Simulation summary

Crystal; Space group; Case; Method; Result
CdSiCl6; R-3; -; DFT-LDA; calculated E_g (direct) 2.248 eV
strontium tin zirconium oxide (SrSnZr2O6); No. 146; at 4 GPa; DFT (r2SCAN); calculated E_g (direct) 3.345 eV
marcasite FeS2; Pnnm; -; GW (G0W0 from PBE); calculated E_g (direct) 1.322 eV
B4PAsSb2; No. 38; at 1 GPa; TPSS; calculated E_g (direct) 0.692 eV
calcium potassium iodide (CaK2I4); No. 12; -; HSEsol; "calculated E_g (direct) 4.620 eV; hole conductivity effective mass (directional harmonic mean) 0.886 m_0"
lithium scandium nickel silicide (LiScNiSi); No. 216; -; SCAN; calculated E_g (direct) 1.193 eV
SnSSe; P63mc; +1% biaxial strain in the (0001) plane; GW (G0W0 from PBE); calculated E_g (direct) 1.659 eV
SrBiO3; P21/c; -; hybrid DFT (HSE06); "calculated E_g (direct) 2.056 eV; median of the energy distribution of optical transitions 5.665 eV"